Task: estimate the HISS result for Ca2Al2Se5 (P-3m1).
Answer: calculated band gap 2.2 eV

Task: estimate the r²SCAN+rVV10 result for MgCd5ZnTe7 (R3m).
Answer: formation energy from the elements -0.6 eV per atom

Q: What does MS1 give for ScPO3 (R3m)?
A: The V/N is 15 Å³/atom.

Task: estimate the GGA-PBEsol result for Pb2CdSnSe4 (R3m) (-0.8% uniaxial strain parallel to [0001]).
Answer: V/N 26 Å³/atom

Task: estimate the HSE result for Ga3AlP2N2 (Cmm2).
Answer: calculated band gap 0.5 eV

Q: What does PET-MAD-S 1.6 (machine-learned potential) give for InGaSb2 (P2/m) (remark: doubtful)?
A: The V/N is 26 Å³/atom.

Task: estimate the GGA-PBEsol result for CaZn3Ge (P4mm).
Answer: lowest ω_opt(Γ) (< 0 if imaginary) 68.67 cm⁻¹, phonon-limited basal-plane resistivity at 300 K 15.29 μΩ·cm, phonon-limited resistivity along the c axis at 300 K 14.62 μΩ·cm, EPC constant λ 0.375 and electronic mean free path at T = 300 K 11.85 nm

Q: What does HSE give for Rb2Mg2SbBi (P4mm) (remark: doubtful)?
A: The mh* (harmonic average over directions) is 0.470 mₑ.